DFT results

formula & space group & system & functional & remark & net spin moment of the cell [μB] & largest spin moment on one atom [μB] \\
\hline
CoGe₂O₇Sr₂ & P4̄2₁m & neutral O vacancy (VO) (next to 1 Co and 1 Ge), 48-atom host supercell & PBEsol & - & 12 & 2.421 \\
CsCu₃K₂Sb₂ & R3̄m & neutral Sb vacancy (VSb), 32-atom host supercell & LDA & doubtful & 0.000 & 0.000 \\